First-principles data

crystal	symmetry	case	functional	remark	result	expt.
Bi₂InSe₄	No. 166	-	r²SCAN+rVV10	-	modulus of rigidity (G) 13 GPa; E 34 GPa	-
CuPt-ordered InGaAs₂(112̄0) slab	No. 160	-	r2SCAN meta-GGA	-	valence band maximum below the vacuum level 5.1 eV	-
bixbyite-type Zr₂ON₂	No. 73	-	HSE06 hybrid DFT	-	calculated energy gap 2.7 eV	-
MgCrP2O7	C2	-	r²SCAN+U	-	formation energy from the elements -2.6 eV per atom	-
Tl₂Ti₂O₅	No. 12	-	r²SCAN+rVV10	-	B_0 77 GPa	-
Pa₅Hf	No. 12	-	r2SCAN meta-GGA	-	calculated energy gap 0.0 eV	-
Pu₆Tl₂C	No. 225	-	r2SCAN meta-GGA	-	V/N 25 Å³ per atom	-
stannite-type Cu₂ZnSiTe₄	-	-	r2SCAN meta-GGA	-	r2SCAN-BTE phonon thermal conductivity at 300 K, maximised over all directions 9.20 W m-1 K-1	-
AuI₂	No. 12	-	the Boltzmann equation for a metal (on r²SCAN's electron-phonon coupling, with PBEsol's spin-orbit correction)	-	300 K resistivity of 8-nm-wide square nanowires from r2SCAN, corrected for spin-orbit interaction where applicable 89.7 uOhm cm; Drude relaxation time at 300 K 4.69 fs; ρ_max/ρ_min over directions (r2SCAN, SOC-corrected where applicable) 140.74; minimum over directions of the phonon-limited resistivity ρ at 300 K (r2SCAN, with SOC correction if any) 64.51 uOhm cm	-
Tl₃S₂(101̄) slab	No. 4	-	r²SCAN+rVV10	-	surface formation energy 0.3 J m-2	-
dolomite-type BaSn(BO₃)₂	-	-	HSE06 hybrid DFT	-	calculated direct band gap 6.00 eV; bandgap calculated with spin–orbit coupling (SOC) 5.72 eV	-
PNF₂	No. 36	-	rev-vdW-DF2	-	net spin moment 0.0 Bohr magnetons per atom	-
indium orthoniobate	No. 12	-	DD-RSH-CAM with spin-orbit coupling	-	calculated energy gap 6.5 eV	-
TbFeSi	No. 129	-	r2SCAN meta-GGA	4f moments left out	net spin moment 0.0 Bohr magnetons per atom	saturation moment per atom = 1.37 μB (PbFCl type)
LaNi2GeAs	P4/nmm	-	r2SCAN meta-GGA	-	net spin moment 0.0 Bohr magnetons per atom	-
KBaCu₂Te₄(102) slab	No. 107	-	r²SCAN+rVV10	-	surface formation energy 0.5 J m-2	-
Au₅Sn₄Sb	No. 166	-	r2SCAN meta-GGA	-	calculated energy gap 0.0 eV	-
MgGaF5	C2221	-	an optimally tuned hybrid (PBE-based)	-	tuned short-range Fock exchange fraction α 44.4 %; Wannier spread Ω of the orbital used for tuning 0.60 Å²	-
Sc₂VCo₃	No. 166	-	r2SCAN meta-GGA	-	calculated energy gap 0.0 eV	-
molybdenum sesquioxide	No. 167	-	r2SCAN meta-GGA	-	net spin moment 0.0 Bohr magnetons per atom	-
CuGaSeS	No. 9	temperature: 600, bands: hse06, carriers: electrons, doping: 19	strained cells' stresses (r²SCAN)	-	longitudinal (P-wave) modulus fed into AMSET 125 GPa	-
Gd₂Co₂Zn	No. 71	-	r2SCAN meta-GGA	-	B_0 78 GPa	-
Mg₁₃Ir₃(101̄1) slab	No. 167	-	r2SCAN meta-GGA	-	surface formation energy 1.1 J m-2	-
LaRhF₆(011̄2) slab	No. 148	-	r2SCAN meta-GGA	-	valence band maximum below the vacuum level 6.4 eV	-